At the PBEsol+DMFT level, MnPtCo₂Cu₂ (space group P4/mmm, #123) shows a largest lasting moment of a d shell in the paramagnet of 3.617 μB and a largest instantaneous moment of a d shell of 3.752 μB.